Simulation summary

- monolayer of SnTe isostructural with SnS, energy-minimized from a polar starting model: r²SCAN+rVV10 (remark: not checked against measurements) armchair lattice parameter aac 4.605 Å, zigzag-direction cell parameter 4.501 Å, thickness t between the top and bottom planes of atoms 3.04 Å, cation off-centering along the armchair direction 0.221 Å, in-plane 2D polarization 224 pC/m, Z_eff per metal atom over its polar displacement 6.6 e
- the reaction Si3H8* → SiH3SiH2SiH2* + H* on Si-terminated tetragonal WSi2(112): r²SCAN+rVV10//rev-vdW-DF2 (remark: the same calculation in rev-vdW-DF2 missed its lab check) activation energy from the adsorbed reactant 0.27 eV, Ea,app (from the gas-phase reactant) -0.25 eV